Simulation summary

LAK ΔSCF on r2SCAN geometries gives an In atom (neighbours O at 2.15, 2.21, 2.25, 2.30 and 2.48 Å; H at 1.76 Å; nearest metal Zn at 2.91 Å; 1.76 Å from the defect) at an O vacancy holding two H (charge 0; as two H on metals; the missing O was bonded to 2 Ga and 1 Zn; nearest metals Ga at 1.7 Å, Ga at 1.9 Å, Zn at 3.4 Å, In at 3.9 Å and Ga at 4.1 Å) in a-InGaZnO4 (low density, 5.24 g/cc) (remark: not checked against measurements; a learned potential made the glass) an In 3d core-level shift (CLS) from the mean In binding energy in the pristine film of -0.02 eV.